First-principles data

## monoclinic As1 Fe1 P1 (P2<sub>1</sub>/c)
r2SCAN results
occupation n_3p per P atom: 3.4
occupied P 3p band center relative to the valence band maximum: -3.70 eV

## tetragonal Ag1 Mg1 Sc2 (P4/mmm)
r2SCAN results
occupation n_3d per Sc atom: 2.0
normalized first moment of the occupied Sc 3d projected density of states about E<sub>F</sub>: -1.26 eV
occupation n_4d per Ag atom: 9.7
normalized first moment of the occupied Ag 4d projected density of states about E<sub>F</sub>: -5.13 eV